DFT results

Calculations on orthorhombic W-Ir-Pt compound W2IrPt in Pmmm, no. 47 with vdW-DF-cx yield a near-Fermi-level density of states (DOS, window half-width ≈ 0.2 eV) of 0.570 states/eV per atom, a mean carrier speed at the Fermi energy of 4.787 10⁵ m/s and a ΔE relative to Pmm2 of 40.69 meV atom⁻¹.
Calculations on orthorhombic Nb-Ru-Ir-Co compound NbRuIrCo in Pmmm, no. 47 (at 6 GPa) with DFT (r2SCAN) yield a near-Fermi-level density of states (DOS, window half-width ≈ 0.2 eV) of 0.756 states/eV per atom and a mean carrier speed at the Fermi energy of 4.376 10⁵ m/s.
Calculations on cubic perovskite BaMoO3 in Pm-3m, no. 221 with LDA (VWN) yield a near-Fermi-level density of states (DOS, window half-width ≈ 0.2 eV) of 0.379 states/eV per atom.
With hybrid DFT (HSE06), we obtain for HfMnRu2 in P4/mmm a near-Fermi-level density of states (DOS, window half-width ≈ 0.2 eV) of 0.385 states/eV per atom, a near-E_F spin polarization of 35.46 % and a largest local spin magnetic moment μ_spin of 4.157 μ_B.
Calculations on tetragonal strontium nickel tin germanide SrNiSnGe2 in I4mm, no. 107 with DFT (PBEsol) yield a near-Fermi-level density of states (DOS, window half-width ≈ 0.2 eV) of 0.376 states/eV per atom, a polycrystalline shear modulus in the Voigt-Reuss-Hill approximation of 33.55 GPa, a Hill Young's modulus E_H of 87.94 GPa, an elastic constant C11 of 111.8 GPa, an elastic constant C12 of 61.27 GPa and an elastic constant C13 of 57.18 GPa.
Calculations on monoclinic titanium platinum germanide TiPt2Ge3 in Pm, no. 6 with DFT (r2SCAN) yield a near-Fermi-level density of states (DOS, window half-width ≈ 0.2 eV) of 0.477 states/eV per atom, a direction-averaged Drude plasma frequency of 3.713 eV and a mean ρ_0 × λ over crystal directions of 16.14 10⁻¹⁶ Ω m².
Calculations on tetragonal Sr-Al compound SrAl4 in I4/mmm, no. 139 with r2SCAN+rVV10 (remark: doubtful) yield a near-Fermi-level density of states (DOS, window half-width ≈ 0.2 eV) of 0.381 states/eV per atom.
Calculations on LaPdMnGe2 in I-4m2 with DFT (LDA) yield a near-Fermi-level density of states (DOS, window half-width ≈ 0.2 eV) of 0.755 states/eV per atom, a near-E_F spin polarization of -6.09 % and a largest local spin magnetic moment μ_spin of 2.907 μ_B.
With hybrid DFT (HSE06), we obtain for orthorhombic Zr2V2C3Si in Imm2, no. 44 a near-Fermi-level density of states (DOS, window half-width ≈ 0.2 eV) of 0.327 states/eV per atom.
With r2SCAN+rVV10, we obtain for cubic Co-Pd-Mn compound Co3PdMn4 in Im-3m, no. 229 a near-Fermi-level density of states (DOS, window half-width ≈ 0.2 eV) of 0.703 states/eV per atom, a near-E_F spin polarization of 73.48 % and a largest local spin magnetic moment μ_spin of 3.406 μ_B.
Calculations on Ba2IrO4 in I4/mmm (+0.5% biaxial strain in the (110) plane) with LAK yield a near-Fermi-level density of states (DOS, window half-width ≈ 0.2 eV) of 0.509 states/eV per atom.
Calculations on hexagonal tungsten titanium carbide W4TiC5 in P-6m2, no. 187 with HSEsol yield a near-Fermi-level density of states (DOS, window half-width ≈ 0.2 eV) of 0.208 states/eV per atom, a near-E_F spin polarization of 32.41 % and a largest local spin magnetic moment μ_spin of 0.374 μ_B.
Calculations on Ir2Rh in Immm with DFT (LDA) yield a near-Fermi-level density of states (DOS, window half-width ≈ 0.2 eV) of 0.941 states/eV per atom and a mean carrier speed at the Fermi energy of 5.805 10⁵ m/s.
Calculations on trigonal lead ruthenium oxide PbRu2O6 in P-31m, no. 162 (on the lattice of PbMn2O6) with SOGGA yield a near-Fermi-level density of states (DOS, window half-width ≈ 0.2 eV) of 0.634 states/eV per atom.
Calculations on monoclinic Ta-Nb compound Ta2Nb7 in C2/m, no. 12 with hybrid DFT (HSE06) yield a near-Fermi-level density of states (DOS, window half-width ≈ 0.2 eV) of 1.168 states/eV per atom.
Calculations on orthorhombic titanium gallium silicide TiGaSi in Cmcm, no. 63 (-1.2% biaxial strain in the (001) plane) with DFT (r2SCAN) yield a near-Fermi-level density of states (DOS, window half-width ≈ 0.2 eV) of 0.477 states/eV per atom, a strain energy per atom of 3.110 meV atom⁻¹ and a mean in-plane normal stress in the tension-positive convention of -2.991 GPa.
Calculations on tetragonal Sr-Ag-La-In compound SrAgLaIn in P4mm, no. 99 with DFT (r2SCAN) yield a near-Fermi-level density of states (DOS, window half-width ≈ 0.2 eV) of 0.729 states/eV per atom, a direction-averaged Drude plasma frequency of 3.121 eV, an ab-plane unscreened plasma frequency of 3.533 eV, a Drude plasma frequency for light polarized along c of 2.065 eV, a mean ρ_0 × λ over crystal directions of 19.96 10⁻¹⁶ Ω m² and a ρλ figure of merit for basal-plane transport of 15.57 10⁻¹⁶ Ω m².
With HISS, we obtain for tetragonal Rh-Cu compound Rh2Cu3 in I4/mmm, no. 139 (at 8 GPa) (remark: doubtful: it relaxed to a cell whose proportions differ from the given one's by over 8%) a near-Fermi-level density of states (DOS, window half-width ≈ 0.2 eV) of 0.367 states/eV per atom, a near-E_F spin polarization of -32.39 % and a largest local spin magnetic moment μ_spin of 1.297 μ_B.
With HISS+SOC, we obtain for monoclinic Ag2Te2S in C2/m, no. 12 a near-Fermi-level density of states (DOS, window half-width ≈ 0.2 eV) of 0.382 states/eV per atom.
Calculations on orthorhombic Ta-Mo compound TaMo2 in Cmmm, no. 65 with HISS yield a near-Fermi-level density of states (DOS, window half-width ≈ 0.2 eV) of 0.397 states/eV per atom.
With DFT (r2SCAN), we obtain for orthorhombic Mo-Ni compound MoNi in Pmma, no. 51 (+4.5% shear strain between [001] and [100]) a near-Fermi-level density of states (DOS, window half-width ≈ 0.2 eV) of 0.845 states/eV per atom, a mean carrier speed at the Fermi energy of 3.356 10⁵ m/s, a strain energy per atom of 9.000 meV atom⁻¹ and a shear stress σ_s of 4.873 GPa.
Calculations on eta-AuSn4 in Ccce, no. 68 (-1.6% uniaxial strain along [001]) with r2SCAN+SOC yield a near-Fermi-level density of states (DOS, window half-width ≈ 0.2 eV) of 0.415 states/eV per atom, a strain energy per atom of 1.458 meV atom⁻¹ and a σ (uniaxial, tension positive) of -1.173 GPa.
Calculations on hexagonal Au-In-Sn compound AuInSn in P63mc, no. 186 with DFT (PBEsol) yield a near-Fermi-level density of states (DOS, window half-width ≈ 0.2 eV) of 0.422 states/eV per atom, a direction-averaged Drude plasma frequency of 6.988 eV, an ab-plane unscreened plasma frequency of 7.316 eV, a Drude plasma frequency for light polarized along c of 6.281 eV, a mean ρ_0 × λ over crystal directions of 10.32 10⁻¹⁶ Ω m² and a ρλ figure of merit for basal-plane transport of 9.663 10⁻¹⁶ Ω m².
With r2SCAN+D4, we obtain for tetragonal Ba-Zn compound BaZn in P4/mmm, no. 123 (on the lattice of BaMg) a near-Fermi-level density of states (DOS, window half-width ≈ 0.2 eV) of 0.853 states/eV per atom and a mean carrier speed at the Fermi energy of 5.490 10⁵ m/s.
With optPBE-vdW, we obtain for cubic Mg-Ni-Cu compound Mg2NiCu in Fm-3m, no. 225 a near-Fermi-level density of states (DOS, window half-width ≈ 0.2 eV) of 0.429 states/eV per atom and a mean carrier speed at the Fermi energy of 7.840 10⁵ m/s.
With DFT (PBEsol), we obtain for Zr2N in P42/mnm a near-Fermi-level density of states (DOS, window half-width ≈ 0.2 eV) of 0.522 states/eV per atom, a direction-averaged Drude plasma frequency of 4.056 eV, an ab-plane unscreened plasma frequency of 3.347 eV, a Drude plasma frequency for light polarized along c of 5.192 eV, a mean ρ_0 × λ over crystal directions of 13.86 10⁻¹⁶ Ω m² and a ρλ figure of merit for basal-plane transport of 20.34 10⁻¹⁶ Ω m².
Calculations on orthorhombic tantalum molybdenum silicide Ta3MoSi2 in Fmm2, no. 42 with DFT (PBEsol) yield a near-Fermi-level density of states (DOS, window half-width ≈ 0.2 eV) of 0.789 states/eV per atom, a polycrystalline shear modulus in the Voigt-Reuss-Hill approximation of 113.3 GPa, a Hill Young's modulus E_H of 292.4 GPa, a direction-averaged Drude plasma frequency of 3.876 eV, a mean ρ_0 × λ over crystal directions of 11.80 10⁻¹⁶ Ω m² and a Poisson's ratio (Hill) of 0.291.
With r2SCAN-L, we obtain for tetragonal Pt-Ni-Cu compound PtNiCu6 in P4/mmm, no. 123 a near-Fermi-level density of states (DOS, window half-width ≈ 0.2 eV) of 0.515 states/eV per atom.
Calculations on PtSi in C2/m with DFT (LDA) yield a near-Fermi-level density of states (DOS, window half-width ≈ 0.2 eV) of 0.293 states/eV per atom and a mean carrier speed at the Fermi energy of 10.78 10⁵ m/s.
Calculations on orthorhombic tantalum niobium nitride Ta2NbN3 in Amm2, no. 38 with DFT (LDA) yield a near-Fermi-level density of states (DOS, window half-width ≈ 0.2 eV) of 0.062 states/eV per atom.
Calculations on tetragonal Zr-Ir-Pd compound Zr6IrPd in I4/mmm, no. 139 (on the lattice of Ti6IrPd) with r2SCAN+SOC yield a near-Fermi-level density of states (DOS, window half-width ≈ 0.2 eV) of 0.686 states/eV per atom.
With r2SCAN+rVV10, we obtain for cubic nickel silver telluride NiAgTe in F-43m, no. 216 a near-Fermi-level density of states (DOS, window half-width ≈ 0.2 eV) of 0.585 states/eV per atom, a mean carrier speed at the Fermi energy of 5.447 10⁵ m/s, a direction-averaged Drude plasma frequency of 5.127 eV and a mean ρ_0 × λ over crystal directions of 10.93 10⁻¹⁶ Ω m².